Computed values

Q: What does AM05 give for tetragonal ordered MgSn0.5Si0.5N2 (I-4) (under -1.5% of biaxial strain in the (001) plane)?
A: The calculated largest gap near EF is 2.229 eV and the calculated energy separation between the highest filled and lowest empty states is 2.229 eV.

Q: What does mBJ give for the point defect Pb_{Cd} (site 1 of 3) in orthorhombic ordered CdS0.75Se0.25 (Pmn2_1) (1 in 16)?
A: The calculated largest gap near EF is 2.103 eV and the calculated energy separation between the highest filled and lowest empty states is 2.103 eV.